{"formula": "WAgNi4", "sg": "F-43m", "xc": "SevenNet-0 (machine-learned potential)", "lowest optical phonon frequency at Γ (imaginary shown as negative) [1/cm]": 46.33}
{"formula": "In4AlN5", "sg": "R3m", "xc": "DFT (PBEsol)", "lowest optical phonon frequency at Γ (imaginary shown as negative) [1/cm]": 53.87}
{"formula": "SrTeF6", "sg": "C2/m", "xc": "hybrid DFT (HSE06)", "lowest optical phonon frequency at Γ (imaginary shown as negative) [1/cm]": 20.91}
{"formula": "Ti3HfAl8", "sg": "P3m1", "xc": "MACE-MPA-0 (machine-learned potential)", "lowest optical phonon frequency at Γ (imaginary shown as negative) [1/cm]": 96.33}
{"formula": "YScIn2N4", "sg": "P4mm", "case": "(001) plane strained biaxially by +1%", "xc": "DFT (r2SCAN)", "remark": "doubtful: two programs disagree under PBEsol", "lowest optical phonon frequency at Γ (imaginary shown as negative) [1/cm]": 79.09}
{"formula": "α-silver gallate", "sg": "R-3m", "xc": "DFT (r2SCAN)", "lowest optical phonon frequency at Γ (imaginary shown as negative) [1/cm]": 80.47}
{"formula": "InGaSe2Te", "sg": "Cm", "case": "(001) plane strained biaxially by -1.5%", "xc": "rVV10", "lowest optical phonon frequency at Γ (imaginary shown as negative) [1/cm]": 10.55}
{"formula": "Ag2AsS3", "sg": "Imm2", "case": "(100) plane strained biaxially by -1.5%", "xc": "hybrid DFT (HSE06)", "remark": "doubtful: it relaxed to a cell whose proportions differ from the given one's by over 8%", "lowest optical phonon frequency at Γ (imaginary shown as negative) [1/cm]": 40.58}